DFT results

The (11-20) surface of BaAgF6 (R-3m) (11.3 Å film) was studied in DFT-r2SCAN, where its mean distance to the nearest neighbour equals 2.078 Å, its distance between the film's outermost nuclei equals 10.31 Å and its shortest distance between two atoms equals 1.919 Å.

the Ag$_{2}$Cu$_{3}$F$_{8}$(110) surface (C2/m, #12) (5.1 Å film) was studied in DFT-r2SCAN, where its mean distance to the nearest neighbour equals 1.938 Å, its distance between the film's outermost nuclei equals 3.126 Å and its shortest distance between two atoms equals 1.848 Å.

Within DFT-r2SCAN, the B$_{4}$CaV(11$\bar{2}$0) surface (P6/mmm, #191) (9.1 Å film) is found to have a mean distance to the nearest neighbour of 1.993 Å, a distance between the film's outermost nuclei of 8.693 Å and a shortest distance between two atoms of 1.675 Å.

Within DFT-PBEsol, the (010) surface of Mn2Co3Si (Cmmm) (17.9 Å film) is found to have a mean distance to the nearest neighbour of 2.370 Å, a distance between the film's outermost nuclei of 16.06 Å and a shortest distance between two atoms of 2.295 Å.

Within DFT-r2SCAN, the Mo$_{4}$PtTa$_{5}$(110) surface (P4/mmm, #123) (6.8 Å film) is found to have a mean distance to the nearest neighbour of 2.707 Å, a distance between the film's outermost nuclei of 4.518 Å and a shortest distance between two atoms of 2.663 Å.

the KNaSe$_{2}$Zn(001) surface (C2/c, #15) (8.1 Å film) was studied in DFT-HSE06, where its mean distance to the nearest neighbour equals 2.668 Å, its distance between the film's outermost nuclei equals 6.544 Å and its shortest distance between two atoms equals 2.307 Å.

The (101) surface of Co5GeSi4 (P4/m) (9.7 Å film) was studied in DFT-r2SCAN, where its mean distance to the nearest neighbour equals 2.282 Å, its distance between the film's outermost nuclei equals 9.177 Å and its shortest distance between two atoms equals 2.188 Å.

the GaNiPtSc(11$\bar{2}$0) surface (P6$_{3}$mc, #186) (10.4 Å film) was studied in DFT-r2SCAN, where its mean distance to the nearest neighbour equals 2.528 Å, its distance between the film's outermost nuclei equals 8.339 Å and its shortest distance between two atoms equals 2.421 Å.

the AuPd$_{2}$Sn$_{4}$(10$\bar{1}$1) surface (R$\bar{3}$m, #166) (3.7 Å film) was studied in DFT-r2SCAN, where its mean distance to the nearest neighbour equals 2.664 Å, its distance between the film's outermost nuclei equals 1.721 Å and its shortest distance between two atoms equals 2.648 Å.

Within DFT-r2SCAN, the Ag$_{4}$CuLa$_{5}$(110) surface (P4/mmm, #123) (5.2 Å film) is found to have a mean distance to the nearest neighbour of 2.992 Å, a distance between the film's outermost nuclei of 2.914 Å and a shortest distance between two atoms of 2.842 Å.

Within DFT-HSE06, the CdMgTe$_{3}$Zn(010) surface (Cm, #8) (8.9 Å film) is found to have a mean distance to the nearest neighbour of 2.677 Å, a distance between the film's outermost nuclei of 7.256 Å and a shortest distance between two atoms of 2.597 Å.

An atomically thin sheet of I$_{2}$Mg$_{2}$Se (R$\bar{3}$m, #166) (1 layer) was studied in HSE06+D3, where its mean distance to the nearest neighbour equals 2.817 Å, its height between the outermost atoms equals 6.499 Å and its lattice constant a equals 4.005 Å.

The (110) surface of Co3CuAl4 (P2/m) (6.9 Å film) was studied in DFT-r2SCAN, where its mean distance to the nearest neighbour equals 2.377 Å, its distance between the film's outermost nuclei equals 6.078 Å and its shortest distance between two atoms equals 2.287 Å.

the Al$_{2}$InNi$_{3}$(110) surface (P4/mmm, #123) (6.2 Å film) was studied in DFT-r2SCAN, where its mean distance to the nearest neighbour equals 2.460 Å, its distance between the film's outermost nuclei equals 4.681 Å and its shortest distance between two atoms equals 2.347 Å.

Within DFT-r2SCAN, the Ba$_{6}$IrO$_{2}$(010) surface (C2/m, #12) (6.5 Å film) is found to have a mean distance to the nearest neighbour of 2.562 Å, a distance between the film's outermost nuclei of 5.899 Å and a shortest distance between two atoms of 2.338 Å.

Within DFT-PBEsol, a (001) film of NiBiSe (about 9 Å thick, with Sb for the outermost Bi) is found to have a mean distance to the nearest neighbour of 2.436 Å, a height between the outermost atoms of 7.466 Å and a distance from a replaced site to the nearest atom of the rest of the film of 2.525 Å.